| Compound | Space group | Case | Theory | Remark | Result |
|---|---|---|---|---|---|
| SrRh4Si3 | #123 | V_Sr×, 32-atom simulation cell | PBEsol | - | average DOS within approximately ±0.4 eV of the Fermi level 0.385 states/eV per atom |
| CeNi2Al3 | #191 | Lu_Ce, site fraction 1/6 | optB88-vdW | doubtful: it includes the strain energy of another functional's geometry | substitutional energy 0.03 eV |
| ordered Cs0.5Rb0.5CdSb0.5As0.5 | #44 | - | PBEsol+D3(BJ) | - | average DOS within approximately ±0.4 eV of the Fermi level 0.118 states/eV per atom |
| MgSe2 | #12 | (001) surface, 9.7-Å-thick slab | LDA | - | valence band maximum below the vacuum level 5.97 eV |
| Nb2Pd9In | #123 | Cd_Pd (site 4 of 4), site fraction 1/18 | PET-OMat-S (machine-learned potential) | - | substitutional energy 1.21 eV |
| ordered Hf0.25Zr0.75 | #25 | C_i×, 32-atom supercell, Zr-rich conditions | HSE06 | doubtful: it includes the strain energy of another functional's geometry | energy of formation -2.06 eV |
| BaCuSnSb | #11 | Cu_i×, 32-atom simulation cell | r2SCAN | - | average DOS within approximately ±0.4 eV of the Fermi level 0.362 states/eV per atom |
| Mo3Se2S2Te2 | #8 | - | LDA | - | volume 20.4 A^3/atom |
| AgIn5 | P4/mmm | - | PBEsol | - | average DOS within approximately ±0.2 eV of the Fermi level 0.387 states/eV per atom; c11 60.26 GPa; c12 36.44 GPa; c13 52.77 GPa; c33 43.72 GPa; c44 -5.87 GPa |
| Cu3Al | Pmmn | Na substituting for Al, 12.5% Na | LDA | - | average DOS within approximately ±0.4 eV of the Fermi level 0.303 states/eV per atom |
| TiSiSb | - | (100) film, about 9 Å thick (on the ordered crystal's own axes), with Zr for the outermost Ti | HSE06 | - | calculated E_gap 0.00 eV |
| copper(III) fluoride (CuF3) | #12 | atomically thin sheet, thickness 1 layer | HSE06+D3 | - | calculated E_gap 3.71 eV |
| Fr2Zn2Te3 | #12 | (010) surface, 8.9-Å-thick slab | r2SCAN+D3(BJ) | doubtful: the cells may differ in a second way, such as a distortion that only some of them made, so their differences needn't come from the stated change | surface energy γ 0.21 J m⁻² |
| SrIrSi | #198 | - | PET-MAD-S 1.6 (machine-learned potential) | - | longitudinal wave velocity of the polycrystalline aggregate 4.269 km/s; speed of sound (shear waves, polycrystal) 1.983 km/s; Debye temperature from elastic wave velocities 235.2 K |
| TiMnFePt | #216 | (110) surface, 4.2-Å-thick slab | PBEsol | doubtful | magnetization M 0.71 μB per atom |
| Cu3AlTe4 | #121 | V_Cu× (site 1 of 2), 32-atom supercell, referenced to the pure elements | PET-OMAD-S (machine-learned potential) | - | energy of formation 0.77 eV |